Computed values

Cs₃LiBr₄ (Pm-3m); r2SCAN meta-GGA (remark: doubtful: it includes the strain energy of another functional's geometry); enthalpy of mixing ΔH_mix from the Fm-3m end members LiBr and CsBr: 160.5 meV/atom
CsLi₃Br₄ (Pm-3m); DFT-LDA (remark: doubtful: the cell and its end members may not have kept one structure); enthalpy of mixing ΔH_mix from the Fm-3m end members LiBr and CsBr: 321.8 meV/atom